Calculated properties

When monoclinic BiVSe2 (C2) is calculated with DFT (r2SCAN), the N(E_F) is 0.17 per eV per atom.
We ran DFT (r2SCAN) on triclinic Ca2V2O7 (P-1) and found that its Bader partial charge averaged over Ca sites is 1.65 e, its Bader partial charge averaged over V sites is 2.28 e and its Bader partial charge averaged over O sites is -1.12 e.
We ran r2SCAN+rVV10 on triclinic C15H13Br2ClN2O3 (P-1) and found that its splitting of the top two valence bands is 0.03 eV.
We ran r2SCAN+rVV10 on monoclinic Y6InAs2Se3 (C2/m) and found that its As NQCC (absolute value) is 14.4 MHz and its highest ν_NQR(As) is 7.26 MHz.